formula & system & method & remark & result \\
\hline
amorphous InGaZnO$_{4}$ cooled from the melt at 3 K/ps & O atom (bonded to 1 In, 1 Ga and 1 Zn; 3.13 Å from the defect) at an O vacancy (charge +2; the missing O was bonded to 1 In and 2 Ga; nearest metals Ga at 2.2 Å, In at 2.5 Å, Ga at 2.7 Å, Ga at 3.2 Å and In at 3.7 Å) & DFT-r2SCAN & such values missed their lab check; a learned potential made the glass; includes a lasting rearrangement of the glass & ¹⁷O C_Q 6.18 MHz; quadrupolar asymmetry parameter η$_{Q}$ 0.50 \\
reaction Mo(CH2CHCH2)Cp(CO)2(g) + 3 H2(g) → Mo(s) + 4 C2H4(g) + 2 CO(g) & - & RPBE//rev-vdW-DF2 & this method missed its lab check, putting depositions too far uphill & reaction energy from total electronic energies 1.42 eV; ΔG at 200 °C with each gas at 1 bar -0.33 eV; ΔG at 300 °C with each gas at 1 bar -0.74 eV; ΔG at 400 °C with each gas at 1 bar -1.14 eV \\
amorphous TiO2 with 4.1 OH per nm² & reaction [C5H7O2]* + Ru(tmm)(CO)3 → [C5H7O2]Ru(tmm)(CO)2* + CO (Ru(tmm)(CO)3 = tricarbonyl(trimethylenemethane)ruthenium) at a full inhibitor layer of acetylacetone (enol) (bound by Hacac + OH* → C5H7O2* + H2O; 2.0 per nm²), less one molecule per cell,, 1.46 nm² cell & HSE06-D3(BJ)//r2SCAN+rVV10 & not checked against measurements; an unconfirmed saddle; one patch of a glass that a learned potential made & transition-state level, with the zero of energy at the separated reactants 1.19 eV; energy barrier with respect to the adsorbed state 2.07 eV \\
the hcp Ru(0001) / D513 Cu2Al3(11-20) junction & listed from the bottom up, matched at 11:2 surface cells, strained by up to 2%, each crystal's close-packed rows turned from the last one's by 1° & r2SCAN + Landauer transport & this method missed its lab check on sharp joins of pure metals; an idealized interface & Sharvin-corrected specific resistance 3.28 fΩ m²; R̄ (incident from bottom Ru) 86.8 %; mean interface reflection probability for electrons from the upper Cu$_{2}$Al$_{3}$ 59.2 %; area-normalised Landauer conductance, G/A 0.2224 ×10¹⁵ S/m² \\
otherwise H-terminated Si(001)-(2×1) & reaction AsH2* + H* → AsH* + H2(g) (elimination from an adsorbed fragment; the group's H leaves with the other site's H) at neighbouring atoms of two dimers in one row (Si-AsH2 and Si-H), 2.36 nm² supercell & RPBE//r2SCAN+rVV10 & not checked against measurements; its electronic state is in doubt; the path's product lies well above the lowest & net reaction energy to the desorbed, separated products 1.86 eV; E$_{des}$ of the gaseous product -0.01 eV \\
HfO$_{2}$ (amorphous, 6.7 surface OH per nm²) & surface O atom (bonded to H and Hf, and to Hf of the adsorbate; level with the adsorbate-free surface's top heavy atom; one of 2 alike) beside intact adsorbed HfBr4, adsorbate coverage of 0.84 per nm² & r2SCAN+rVV10 & one small patch, and a learned potential made the glass & bond length d(O-H) 0.97 Å; bond length d(O-Hf) 2.16 Å; length of the O-Hf bond to the adsorbed species 2.14 Å \\
single Cr atom on suspended h-BN monolayer with a tetravacancy centred on one N whose 6 edge atoms are substituted by O & - & rev-vdW-DF2 on r2SCAN+rVV10 geometries & not checked against measurements & penetration barrier through the sheet from the landing site 0.46 eV \\
interstitial O$_{2}$ in amorphous In-Zn-O (In:Zn = 1:5) & void-adjacent site, q = 0 geometry: triplet O$_{2}$, no metal bond on one O, d(O–Zn) = 2.27 Å for the other, E$_{F}$ = E$_{CBM}$, referenced to gas-phase O$_{2}$ & HISS & a learned potential made the glass; not checked against measurements, and a related check on crystals missed; without dispersion; one site in one model & energy of formation for charge state 0 1.70 eV; energy of formation for charge state -1 0.25 eV; energy of formation for charge state -2 -1.23 eV \\